[HSE] monoclinic CsSmP₂S₆ (P2₁) (remark: 4f levels left out): calculated smallest direct gap = 3.71 eV, calculated band gap with SOC = 3.67 eV
[r2SCAN+rVV10] tetragonal CuHgBeGaTe₄ (I-4): cell volume per atom = 27 Å3/atom
[HSE] RuSeS (Pmn21): calculated smallest direct gap = 2.09 eV, calculated band gap with SOC = 1.51 eV
[r²SCAN] β-AgI (P6₃mc), (21-30) facet: surface formation energy = 0.1 J/m2
[r²SCAN] orthorhombic Sc₂ZrN₃ (Immm), (105) facet: work function φ = 1.9 eV
[r²SCAN] tetragonal RhIr₃P₂ (I4₁md): E_f = -0.6 eV atom⁻¹
[r2SCAN+rVV10] TlInTe (P-3m1): cell volume per atom = 32 Å3/atom
[HSE] monoclinic Mg₁₅AlTe₁₆ (C2/m): calculated band gap with SOC = 2.88 eV
[r²SCAN] K3Ta4N8 (P-4), (120) surface: surface formation energy = 1.3 J/m2
[r²SCAN] Hf3Pd3Sb4 (I-43d): cell volume per atom = 21 Å3/atom
[HSE] cubic Mg₂SnS₄ (Fd-3m): calculated smallest direct gap = 1.52 eV [observed: Mg2SnS4 (orthorhombic, Pnma): band gap 2.05 eV (approximate)]
[r2SCAN+rVV10] BiO2 (Pna21): B_0 = 82 GPa